Simulation summary

Within r²SCAN+rVV10, a surface O atom (bonded to 2 Hf, and to C of the adsorbate; 0.1 Å below the adsorbate-free surface's top heavy atom) beside reacted hexafluorobutadiene (split into C4F5 (on Hf and O) and F (on Hf)) on fluorine-terminated m-HfO$_2$(001) with a bridging F density of 7.6 nm⁻² (surface coverage 0.95 nm⁻²) (remark: one of several forms of this termination; the surface is metastable, as it has a lower form; other products may be lower) is found to have a minimum O–Hf bond length of 2.13 angstrom, a longest O–Hf bond length of 2.14 angstrom and a distance from surface O to the bonded C atom of the adsorbate of 1.38 angstrom.